Computed values

[HSE06] Y2AuZn (P4/mmm), point defect Au_Zn^{×}, 32-atom cell: electronic density of states near the Fermi level (within about 0.4 eV) = 0.491 states/eV per atom
[r2SCAN] VRh3Ga2 (P4/mmm), point defect Cd_Ga, 1 in 8: electronic density of states near the Fermi level (within about 0.4 eV) = 0.593 states/eV per atom
[GAM] Cr3Si-type Nb3Al: electronic density of states near the Fermi level (within about 0.4 eV) = 1.309 states/eV per atom
[HSE06] Nb2MoSe2Te4 (P3m1), P substituting for Se (site 1 of 2), 1 in 8 (remark: doubtful: the cells may differ in a second way, such as a distortion that only some of them made, so their differences needn't come from the stated change): electronic density of states near the Fermi level (within about 0.4 eV) = 0.476 states/eV per atom
[r2SCAN] HfZrMnFe (F-43m), point defect Zr_Fe^{×}, 32-atom cell: electronic density of states near the Fermi level (within about 0.4 eV) = 0.664 states/eV per atom, net spin magnetic moment per cell = 0.002 μB, highest spin magnetic moment among all atomic sites = 0.001 μB
[LDA] ordered Ta2.5Nb1.5CN (P3m1): electronic density of states near the Fermi level (within about 0.4 eV) = 0.382 states/eV per atom
[HSE06] Y4PtGa3 (Cm), neutral Ga interstitial, 32-atom cell: electronic density of states near the Fermi level (within about 0.4 eV) = 0.495 states/eV per atom
[revTPSS] MgSc2Pt2 (P4/mbm): electronic density of states near the Fermi level (within about 0.4 eV) = 0.725 states/eV per atom
[PBEsol] ZrCo6Ge6 (Immm): electronic density of states near the Fermi level (within about 0.4 eV) = 0.732 states/eV per atom
[r2SCAN] HfTa2NbC4 (R3m): electronic density of states near the Fermi level (within about 0.4 eV) = 0.290 states/eV per atom
[HSEsol] Ag5Al7 (Pm): electronic density of states near the Fermi level (within about 0.4 eV) = 0.272 states/eV per atom
[rVV10] ordered HfS0.8Se0.8Te0.4 (Cm): electronic density of states near the Fermi level (within about 0.4 eV) = 0.147 states/eV per atom
[r2SCAN] Fe2O3 (R-3c), point defect P_O, 1 in 24: electronic density of states near the Fermi level (within about 0.4 eV) = 0.294 states/eV per atom, spin polarisation in the vicinity of the Fermi level = -91.04 %, highest spin magnetic moment among all atomic sites = 3.968 μB
[PBEsol] CrRh3 (P-6m2), point defect Cu_Rh (next to 3 Cr and 9 Rh), 1 in 27: electronic density of states near the Fermi level (within about 0.4 eV) = 1.116 states/eV per atom
[optB88-vdW] KZrTe2 (R3m), point defect Br_Te (site 2 of 2), 1 in 14 (remark: doubtful: the cells may differ in a second way, such as a distortion that only some of them made, so their differences needn't come from the stated change): electronic density of states near the Fermi level (within about 0.4 eV) = 0.497 states/eV per atom
[r2SCAN] LiCu3MnS4 (P-43m): electronic density of states near the Fermi level (within about 0.4 eV) = 0.417 states/eV per atom, spin polarisation in the vicinity of the Fermi level = 91.87 %, highest spin magnetic moment among all atomic sites = 3.202 μB
[HSE06] PdPb2 (I4/mcm): electronic density of states near the Fermi level (within about 0.4 eV) = 0.391 states/eV per atom, polycrystalline shear modulus in the Voigt-Reuss-Hill approximation = 21.96 GPa, Hill Young's modulus EH = 59.89 GPa, elastic stiffness coefficient c11 = 112.8 GPa, elastic stiffness coefficient c12 = 56.78 GPa, elastic stiffness coefficient c13 = 50.87 GPa
[r2SCAN+SOC] AuCu5Sn4Bi2 (P3m1), point defect Ag_Bi (next to 6 Cu), 1 in 6: electronic density of states near the Fermi level (within about 0.4 eV) = 0.342 states/eV per atom
[PBEsol] Ta2TiSi2C5 (P3m1), point defect B_C (next to 4 Si), 1 in 15: electronic density of states near the Fermi level (within about 0.4 eV) = 0.286 states/eV per atom
[HSE06] AlB2-type YB2 (P6/mmm), point defect Pd_Y, 1 in 18: electronic density of states near the Fermi level (within about 0.4 eV) = 0.230 states/eV per atom
[r2SCAN-L] Y2Mg3Si2 (P-1): electronic density of states near the Fermi level (within about 0.4 eV) = 0.475 states/eV per atom
[r2SCAN] La4RhPtTe2 (P2/m), point defect V_La^{×} (next to 2 Pt, 1 Rh and 3 Te), 32-atom cell: electronic density of states near the Fermi level (within about 0.4 eV) = 0.601 states/eV per atom
[HISS] Sr5InGa5 (P-6m2): electronic density of states near the Fermi level (within about 0.4 eV) = 0.457 states/eV per atom
[optPBE-vdW] Co2Pd4Ni5 (C2/m): electronic density of states near the Fermi level (within about 0.4 eV) = 1.292 states/eV per atom, spin polarisation in the vicinity of the Fermi level = -65.00 %, highest spin magnetic moment among all atomic sites = 1.856 μB
[optPBE-vdW] Ti2C (R-3m): electronic density of states near the Fermi level (within about 0.4 eV) = 0.682 states/eV per atom
[PBEsol] MoPt4 (C2/m): electronic density of states near the Fermi level (within about 0.4 eV) = 0.900 states/eV per atom
[LDA] PdRu6 (C2/m): electronic density of states near the Fermi level (within about 0.4 eV) = 1.106 states/eV per atom
[PBEsol] CaCuO2 (Cmcm), point defect Se_O (3-fold site), 1 in 16: electronic density of states near the Fermi level (within about 0.4 eV) = 0.232 states/eV per atom
[r2SCAN] PtZn3 (Pm-3m): electronic density of states near the Fermi level (within about 0.4 eV) = 0.273 states/eV per atom
[PBEsol] Mg6YAg4 (P-6m2), Au substituting for Mg (4-fold site), 1 in 18: electronic density of states near the Fermi level (within about 0.4 eV) = 0.425 states/eV per atom
[LDA] Sc4CSb2 (I4/mmm), point defect H_i^{×}, 35-atom cell: electronic density of states near the Fermi level (within about 0.4 eV) = 0.695 states/eV per atom
[OFR2] ThRh2B2C (I4/mmm): electronic density of states near the Fermi level (within about 0.4 eV) = 0.223 states/eV per atom